Computed values

Cu2ZnSnS2Te2 (Fmm2), at 2 GPa by GGA-PBEsol -> volume 22.8 Å³ per atom